r²SCAN+rVV10 gives the ligand transfer F* + AlCl(CH3)2 → Cl* + AlF(CH3)2, which hands Cl to a top In atom (originally bonded to 6 F) on InF$_3$(01$\bar{1}$2) surface (cell area 1.17 nm²) (remark: the saddle may be that of another motion) a r(Cl-In) at the TS, bond formed of 2.49 Å, a r(Al-F) at the TS, bond formed of 1.91 Å, an Al-Cl separation at the saddle point (bond broken in the reaction) of 2.46 Å, a F-In separation at the saddle point (bond broken in the reaction) of 2.36 Å and a lower-bound estimate of the imaginary harmonic frequency at the transition state of 44 cm-1.
r²SCAN+rVV10 gives the ligand transfer O* + NbCl5 → O-NbCl4* + Cl*, which hands Cl to a top In atom (originally bonded to 5 O) on In$_2$O$_3$ (bixbyite), (111) surface, no adsorbates (cell area 1.78 nm²) a r(Cl-In) at the TS, bond formed of 4.03 Å, a r(Nb-O) at the TS, bond formed of 3.07 Å, a Nb-Cl separation at the saddle point (bond broken in the reaction) of 3.07 Å and a lower-bound estimate of the imaginary harmonic frequency at the transition state of 76 cm-1.